HgZnO2 (P3m1), (11-20) surface, 8.3 Å film
functional: PBE+D3
E$_{vac}$ − E$_{CBM}$: 4.83 eV

NaBi (P4/mmm, #123), (110) surface plane, thickness t = 12.2 Å
functional: DFT-PBE
mean nearest-neighbor separation: 3.373 Å
vertical distance between the film's topmost and bottommost nuclei: 10.36 Å
shortest interatomic distance d$_{min}$: 3.285 Å

IrCo$_2$Ni (Pmmm, #47), (110) surface plane, thickness t = 4.2 Å
functional: revPBE
remark: not the ground state
calculated bandgap energy: 0.00 eV

GeSb$_2$Se$_4$, point defect V$_{Se}$[0] (site 3 of 4) in a sheet, 28-atom host supercell, chemical potentials taken from the elemental phases
functional: rev-vdW-DF2
remark: doubtful
defect formation energy: 1.67 eV

Hg5S4Te (I-4m2), P substituting for Te, 1 in 5
functional: SevenNet-l3i5 (machine-learned potential)
substitution energy: 0.48 eV

TiZr2N3 (P-3m1)
functional: SCAN
electronic density of states near the Fermi level (within about 0.4 eV): 0.349 states/eV per atom

cuprostibite (Cu$_2$Sb), (100) surface plane, thickness t = 5.9 Å
functional: DFT-PBEsol
electronic density of states near the Fermi level (within about 0.2 eV): 0.589 states/eV per atom

MgGeN$_2$ (P3m1, #156)
functional: r2SCAN+D3(BJ)
remark: doubtful
directionally averaged hole effective mass (harmonic mean): 0.681 m_0

hexagonal ZnS, point defect H$_{i}$[0], -0.5% biaxial strain in the (0001) plane, 36-atom supercell
functional: HSE03
remark: doubtful
total spin magnetic moment of the cell: 1 Bohr magnetons

ScGaO3 (R-3)
functional: MACE-MPA-0+D3(BJ) (machine-learned potential)
mixing energy relative to Ga$_2$O$_3$ and Sc$_2$O$_3$ in the R$\bar{3}$ structure: -0.387 meV atom⁻¹

W$_2$S$_3$Se (Pmn2$_1$, #31), sheet, 2-layer stack
functional: PBE+D3(BJ)
remark: doubtful
CBM effective mass: 0.51 m_0

YSc$_4$N$_5$ (C2/m, #12), (100) surface plane, thickness t = 18.8 Å
functional: PET-OMat-S (machine-learned potential)
E$_{surf}$: 2.68 J/m2

Ge$_2$Sn$_3$ (C2/m, #12), point defect Ge$_{Sn}$[0] (next to 3 Ge and 1 Sn), 30 atoms per supercell
functional: DFT-r2SCAN
mean outward relaxation of the nearest neighbours around the defect: -0.134 Å
max. displacement of host atoms: 0.156 Å

TaNbC$_2$ (P$\bar{6}$m2, #187), point defect Nb$_{Ta}$[0], 36-atom host supercell, chemical potentials taken from the elemental phases
functional: DFT-PBE
defect formation energy: 0.05 eV

LaSi2TaO8 (I-4m2), (100) surface, 6.9 Å film
functional: SevenNet-0+D3(BJ) (machine-learned potential)
E$_{surf}$: 0.70 J/m2

PbCdSSe (R3m, #160), (11$\bar{2}$0) surface plane, thickness t = 8.5 Å
functional: BLYP
calculated minimum direct band gap: 1.908 eV

SrFe$_2$As$_2$ (I4/mmm, #139), (100) surface plane, thickness t = 4.0 Å
functional: DFT-PBE
remark: doubtful
VBM depth below vacuum: 4.56 eV

Al$_3$InP$_2$Sb$_2$ (Cm, #8)
functional: DFT-r2SCAN
calculated bandgap energy: 1.15 eV

Sc$_3$InAlN$_5$ (R3m, #160), point defect Hg$_{Al}$, 1/4 substitution
functional: DFT (LDA)
remark: doubtful
total spin magnetic moment of the cell: 0.354 Bohr magnetons
largest local spin magnetic moment μ$_{spin}$: 0.048 Bohr magnetons

PaCl$_5$ (C2/c, #15), point defect V$_{Cl}$[0] (site 1 of 3), 36 atoms per supercell
functional: r2SCAN+D3(BJ)-ATM
calculated widest band gap in the vicinity of the Fermi level: 2.399 eV
calculated E$_{gap}$ (HOMO-LUMO): 0.000 eV

rutile MnF2 (P42/mnm), (001) surface, 6.6 Å film
functional: DFT-PBEsol
remark: not the ground state
VBM depth below vacuum: 4.64 eV

CoNiB2 (Pmn21)
functional: DFT-PBEsol
lowest optical phonon frequency at Γ (imaginary shown as negative): 191.4 1/cm

Sn$_3$Ge$_2$SiN$_8$ (Pm, #6), point defect Sn$_{Ge}$[0] (site 1 of 2), 28-atom host supercell, chemical potentials taken from the elemental phases
functional: DFT-r2SCAN
defect formation energy: 0.61 eV

TiSi2-type TiGe$_2$
functional: DFT-PBE
remark: doubtful: it includes the strain energy of another functional's geometry
formation enthalpy: -0.38 eV per atom

ScSbSeTe2, neutral Te-on-Sb antisite in a sheet, 35-atom cell
functional: HSEsol
remark: doubtful
E$_{vac}$ − E$_{CBM}$: 4.82 eV

SiO$_2$ (Pna2$_1$, #33)
functional: HSE03
calculated bandgap energy: 7.13 eV
measured: SiO2 (phase not stated): band gap = 9.0 eV (300 K)

Mg$_2$SnSiN$_4$ (I$\bar{4}$, #82), (100) surface plane, thickness t = 9.5 Å
functional: DFT-PBEsol
E$_{vac}$ − E$_{CBM}$: 5.35 eV

Hf3ZrS4Se4 (Pm), sheet, 1 layer
functional: PBE+D3(BJ)
calculated bandgap energy: 0.61 eV

zircon-type LuVO$_4$ (I4$_1$/amd, #141)
functional: DFT-PBEsol
calculated minimum direct band gap: 2.859 eV
measured: band gap = 3.8 eV (single crystal)

CdCl$_2$, point defect V$_{Cl}$[0] in a sheet, 36 atoms per supercell
functional: DFT-PBE
total spin magnetic moment of the cell: 1 Bohr magnetons
largest local spin magnetic moment μ$_{spin}$: 0.063 Bohr magnetons

NbP (P$\bar{6}$m2, #187), (11$\bar{2}$0) surface plane, thickness t = 11.6 Å
functional: DFT-PBE
E$_{surf}$: 2.33 J/m2

BaIr2P2 (I4/mmm), Rb substituting for Ba, 1 in 5
functional: r2SCAN+rVV10
electronic density of states near the Fermi level (within about 0.4 eV): 0.401 states/eV per atom